At the r2SCAN on r2SCAN+rVV10 geometries level, a C atom (in C8H10O2Ru; bonded to 3 H and C; one of 2 alike) of the adsorbed product of the step Ru(dmbd)(CO)3 → Ru(dmbd)(CO)2* + CO (dmbd = 2,3-dimethylbutadiene) on hydroxylated α-Al2O3(0001) (15.3 bridging OH/nm²) (coverage = 0.73/nm2) (remark: the product may have lower forms) shows a net Bader charge of the carbon atom in the ground state of -0.01 e, a q_Bader(C) with the core hole (hole charge included) of -1.09 e and a Bader electron gain ΔN of the adsorbate in response to core ionization (overestimates the transferred charge) of 0.11.
At the r2SCAN on r2SCAN+rVV10 geometries level, a C atom (bonded to 2 H, N and C) of intact adsorbed BuNH2 on dehydrated amorphous SiO2 surface exposing strained silicon atoms and bearing 1.4 free OH groups per square nanometer (coverage = 0.69/nm2) (remark: one small patch, and a learned potential made the glass; the surface is metastable, as it has a lower form) shows a net Bader charge of the carbon atom in the ground state of 0.29 e, a q_Bader(C) with the core hole (hole charge included) of -0.77 e and a Bader electron gain ΔN of the adsorbate in response to core ionization (overestimates the transferred charge) of 0.10.
According to r2SCAN on r2SCAN+rVV10 geometries, a C atom (in C8H10O2Ru; bonded to O and Ru, and to 3 Ru of the surface; one of 2 alike) of the adsorbed product of the step Ru(dmbd)(CO)3 → Ru(dmbd)(CO)2* + CO* (dmbd = 2,3-dimethylbutadiene) on Ru(0001) with a quarter monolayer of atomic oxygen adsorbed at hcp hollows in a (2×2) arrangement (coverage = 0.99/nm2) (remark: the product may have lower forms) has a net Bader charge of the carbon atom in the ground state of 0.52 e, a q_Bader(C) with the core hole (hole charge included) of -0.19 e and a Bader electron gain ΔN of the adsorbate in response to core ionization (overestimates the transferred charge) of 1.09.
According to r2SCAN on r2SCAN+rVV10 geometries, a C atom (bonded to O and Mo, and to 3 Mo of the surface; C-O 1.36 Å, C-Mo 2.51 Å, C-surface Mo 2.02 to 2.28 Å; one of 2 alike) of intact adsorbed Mo(CO)6 on clean Mo(110) surface (coverage = 0.89/nm2) (remark: partly dissociated, with a bond stretched by over 18%) has a net Bader charge of the carbon atom in the ground state of -0.20 e, a q_Bader(C) with the core hole (hole charge included) of -0.71 e, a Bader electron gain ΔN of the adsorbate in response to core ionization (overestimates the transferred charge) of 1.07 and a peak-to-peak variation of the initial-state carbon 1s shift among like atoms of 0.08 eV.